With r2SCAN, we obtain for Ba3WInP4 (space group C2/c) a volume of 30 Å³ per atom. With AFQMC on cohesion (with the RPA's size correction), we obtain for MoB2O6 (space group #5) a cohesive energy by AFQMC of 6.12 eV per atom and a share of the cohesive energy that comes from correlation of 40 %. With r2SCAN+rVV10, we obtain for ordered Sn0.8Ge0.2S2 (space group #166) an exfoliation energy of 7.6 meV/Å², a depth of a free layer's highest filled level below the vacuum's of 6.78 eV, a net moment of a free layer of 0 μB per nm², a calculated excess of a free layer's least direct gap over its band gap of 0.00 eV and a calculated excess of a free layer's band gap over the crystal's of 0.17 eV. With r2SCAN+rVV10, we obtain for Ag2Be2SnS5 (space group P1) a volume of 19 Å³ per atom. Calculations on Li4MnTiTa3S9 (space group #160) with r2SCAN+rVV10 yield a net magnetic moment of 0.0 μB per atom. Calculations on full-Heusler MnCo2As (double counting: fixed, kelvin: 600) with r2SCAN+DMFT at 600 K with a fixed double counting, paramagnetic yield a paramagnet's gap by DMFT of 0.0 eV, a paramagnet's largest lasting local moment along one axis by DMFT of 3.42 μB and a largest instantaneous local moment along one axis by DMFT of 3.59 μB. Calculations on Sn2(PO4)F (space group P-1) with r2SCAN+rVV10 yield a formation energy of -2.1 eV per atom. With r2SCAN, we obtain for TaRuAs (space group #62) a density of 13.03 g/cm³, an energy above competing phases of 84 meV/atom, a cohesive energy of 6.15 eV/atom and a states at Fermi level of 0.22 per eV per atom. With HSEsol, we obtain for BaCd2P2 (space group #164) a volume of 25 Å³ per atom. Calculations on RbBaNiIrO6 (space group #166) with r2SCAN yield a formation energy of -1.5 eV per atom. With HSE06, we obtain for TlRuO3 (space group #227) a calculated band gap of 0.0 eV. With HSE06, we obtain for Ba2Fe3O6(O2) (space group #121) a calculated least direct gap of 3.15 eV, a density of 3.91 g/cm³ and an energy above competing phases of 4 meV/atom. Calculations on Ti2Mo3Al5 (space group #65) with r2SCAN yield a density of 5.57 g/cm³, an energy above competing phases of 160 meV/atom, a cohesive energy of 4.65 eV/atom and a states at Fermi level of 0.64 per eV per atom. Calculations on Mg2MnSnO6 (space group #73) with r2SCAN+U+rVV10 yield a density of 5.00 g/cm³ and an energy above competing phases of 63 meV/atom. With r2SCAN, we obtain for Sc2MoO6 (space group #19) a formation energy of -3.1 eV per atom. With r2SCAN, we obtain for Sc9B (space group #164) a formation energy of -0.1 eV per atom. In experiments on CoCl2 (rhombohedral, R-3m), the ordered moment is 3.1 μB (for Co, neutron diffraction). Calculations on CoCl2 (space group I-42d) with r2SCAN+U+rVV10 yield a largest atomic moment of 2.57 μB, a magnetisation of 0.00 T and a lead of parallel spins over the best other order of -23.8 meV per magnetic atom. Calculations on MnVO3 (space group #9) with a test of r2SCAN+U's magnetic order (no splitting calculated) (remark: not an altermagnet) yield a mean altermagnetic splitting in HSE06 of 0.000 eV. Calculations on a spinel ZnCr2S4(311) slab (space group #227) with r2SCAN (remark: may be polar) yield a surface energy of 0.9 J/m². Calculations on YSi2N3 (space group #182) with r2SCAN yield a formation energy of -1.4 eV per atom. With r2SCAN, we obtain for a Hf3Ti2N6(10-1) slab (space group #12) a surface energy of 1.3 J/m². With r2SCAN, we obtain for Ti6MnGe (space group F4132) a largest atomic moment of 3.06 μB, a magnetisation of 0.00 T, a size of the spin polarisation at Fermi level of 0.00 % and a lead of parallel spins over the best other order of -8 meV per magnetic atom. Calculations on ScGa5As (space group #8) with r2SCAN yield a net magnetic moment of 0.0 μB per atom. Calculations on Ba4Sr2Ir3Ta3O18 (space group #164) with r2SCAN yield a shear modulus of 93 GPa and a Young's modulus of 240 GPa. Calculations on Os2FeGe (space group #225) with r2SCAN yield a formation energy of 0.1 eV per atom. With r2SCAN, we obtain for ordered Fe2Ge0.5Si0.5 (space group #156) a net magnetic moment of 1.5 μB per atom. Calculations on Be2AlGe2N5 (space group #164) with r2SCAN yield a volume of 9 Å³ per atom. With r2SCAN+rVV10, we obtain for Ga3Bi5 (space group #31) a volume of 32 Å³ per atom. Calculations on La2VO5 (space group P21) with r2SCAN+U yield a formation energy of -3.4 eV per atom. With r2SCAN, we obtain for Au2RuO5 (space group #1) a formation energy of -0.4 eV per atom. With r2SCAN, we obtain for Zn2HfO4 (space group #60) a net magnetic moment of 0.0 μB per atom. Calculations on a CaNiPd6(110) slab (space group #225) with r2SCAN (remark: perhaps lowered by a distortion) yield a surface energy of 1.2 J/m².